| compound | case | theory | remark | result |
|---|---|---|---|---|
| (101) face of alpha-cristobalite SiO$_{2}$ carrying 4.9 hydroxyls per square nanometre as single silanols | C atom (in C6H8Ir; bonded to H, 2 C and Ir; one of 4 alike) of the adsorbed product of the step O-H* + Ir(MeCp)(chd) → O-Ir(chd)* + MeCpH (chd = 1,3-cyclohexadiene), surface coverage 0.61 nm⁻² | r²SCAN ΔSCF on r²SCAN+rVV10 geometries | not checked against measurements; the product may have lower forms | core-level C 1s binding-energy shift (relative to C bonded to H, 2 C and Ir in gaseous Ir(MeCp)(chd), a mean over 2 such atoms) 0.73 eV; initial-state part of the C 1s shift (relative to C bonded to H, 2 C and Ir in gaseous Ir(MeCp)(chd), a mean over 2 such atoms) 1.07 eV; final-state (screening) part of the C 1s shift (relative to C bonded to H, 2 C and Ir in gaseous Ir(MeCp)(chd), a mean over 2 such atoms) -0.34 eV |
| amorphous InGaZnO$_{4}$ with a surface OH density of 6.9 nm⁻² | band of the O-C stretch of CH bonded to two C and O (mixed with the C-C stretch of CH3 bonded to C; one mode per cell) at the reacting site before the step O-AlMe(OiPr)* + H2O → O-Al(OH)(OiPr)* + CH4 (earlier: AlMe2(OiPr) monomer binds at O-H and loses Me as CH4), 1.2 nm² per periodic cell | r²SCAN+rVV10 | one small patch, and a learned potential made the glass | avg. bond length (stretching bonds) 1.456 Å; bond-parallel Cartesian force constant k$_{∥}$ between the two bonded atoms 14.2 eV/Å²; band composition (share of the assigned motion) 50 % |